We ran transition-state theory on rev-vdW-DF2//r²SCAN+rVV10 on the reaction SiH3CH3(g) → SiH3* + CH3* (dissociative adsorption) at two neighbouring atoms of a step's edge (bare Si and bare Si) on otherwise H-passivated Si(001)-2×1 surface with non-rebonded SB steps (in-plane supercell area 4.73 nm²) (remark: r2SCAN+rVV10 missed its lab check on barriers; a spin crossing wasn't calculated) and found that its log₁₀ of the rate of crossing the barrier from the gas, per free site, in s⁻¹, at p = 1 Torr and T = 400 °C is -3.9, its log₁₀ of the rate of crossing the barrier from the gas, per free site, in s⁻¹, at p = 1 Torr and T = 600 °C is -2.6, its log₁₀ of the rate of crossing the barrier from the gas, per free site, in s⁻¹, at p = 1 Torr and T = 800 °C is -1.7 and its log₁₀ of the rate of crossing the barrier from the gas, per free site, in s⁻¹, at p = 1 Torr and T = 1000 °C is -1.0. We ran ωB97M-V//ωB97X-D3(BJ) on the gas-phase dissociation Ir(CO)(CNMe)⁻ → Ir(CNMe)⁻ + CO (CNMe: methyl isocyanide) (remark: not checked against measurements; unsure, as CCSD(T) disagrees; includes a large, rough spin-orbit shift) and found that its reaction energy for dissociation at 0 K is 2.75 eV. When a free-standing slab model of the anatase (I41/amd) TiO₂ (100) surface containing 12 cation layers (uncovered surfaces) is calculated with one-shot HSE06 on r²SCAN+rVV10 orbitals and geometries (remark: not checked against measurements; these methods wrongly put other TiO2 phases below rutile), the relative energy E_rel (bulk P42/mnm rutile = 0) is 40.2 meV per cation and the ΔE_bulk of the parent crystal vs. rutile (P42/mnm) is -90.5 meV per cation. We ran PBEsol ΔSCF on r²SCAN+rVV10 geometries on a C atom (bonded to H, 2 C and La; one of 12 alike) of intact adsorbed La(iPrCp)3 on α-cristobalite SiO₂(101) slab with single (Q3) silanols at a coverage of 4.9 nm⁻² (surface concentration Γ = 0.61 nm⁻²) (remark: its lab check passed, but had no case like this; less sure, as electrons probably drifted into a level that the hole pulls down) and found that its C 1s core ionization energy (relative to the vacuum level of the surface with no adsorbate, calibrated using one experimental peak) is 288.86 eV. We ran r2SCAN meta-GGA on a phosphorus substitutional on aluminum (P_Al) in sapphire (alumina) (most favourable atomic arrangement for each defect charge) (remark: not checked against measurements) and found that its (0/+2) defect level above the top of the valence band is 3.91 eV, its d(E_T − E_V)/dp, +2/0 level is 28 meV/GPa and its pressure coefficient of E_C − ε(+2/0) is 21 meV/GPa. We ran LAK on r²SCAN geometries on an O atom (bonded to 1 In, 1 Ga and 1 Zn; 3.88 Å from the defect) at an O vacancy holding one H (charge +1; as H on metal; the missing O was bonded to 2 In and 2 Zn; nearest metals Zn at 1.8 Å, Zn at 2.0 Å, In at 2.3 Å, In at 2.6 Å and Ga at 3.4 Å) in a-In–Ga–Zn–O with cation ratio In:Ga:Zn = 2:1:1 (remark: such values missed their lab check; a learned potential made the glass; the sign means little, as η is near 1) and found that its ¹⁷O quadrupole coupling C_Q (eQV_zz/h) is 3.88 MHz. We ran DD-r²SCAN on an iridium substitutional on hafnium (Ir_Hf) in monoclinic hafnium oxide (P2₁/c, no. 14) (spin magnetic moments of 3 and 2 μB in charge states +2 and +1, respectively, metastable in charge state +1) (remark: the spin is unsure) and found that its (+1/+2) defect level above the top of the valence band is 1.26 eV and its (+1/+2) defect level below the bottom of the conduction band is 5.32 eV. We ran ωB97M-V//ωB97X-D3(BJ) on the gas-phase fragmentation of SiCl(NH₂)₂⁺ to Cl⁺ and neutral Si(NH₂)₂ (remark: not checked against measurements) and found that its reaction energy for dissociation at 0 K is 9.57 eV.